DFT results

Calculations on a W_Hf-Sr_Hf pair in monoclinic HfO₂ (charge +1, spin 1/2, about C1 symmetry, nucleus: Hf with 7 O at 2.04 to 2.27 Å, 3.89 Å from the atom with the most spin) with DD-PBE0 on HSE06 geometries (remark: this charge is never the stable one; the isotropic part lacks core polarization) yield an A_iso(¹⁷⁷Hf) of 5.40 MHz and a dipolar ¹⁷⁷Hf hyperfine coupling constant T (A∥ = a_iso + 2T) of 2.88 MHz.